Calculated properties

## TaNbCo<sub>2</sub>Al<sub>4</sub> (P-4m2)
PET-OMat-S (machine-learned potential) results
ΔE<sub>f</sub>: -0.2 eV per atom

## C<sub>10</sub>H<sub>24</sub>P<sub>2</sub>O<sub>4</sub> (C2/m), uniaxial strain ∥ [001]: +1%
rVV10 results
E<sub>strained</sub> − E<sub>unstrained</sub>: 0.030 meV/atom
uniaxial stress σ (positive in tension): 0.053 GPa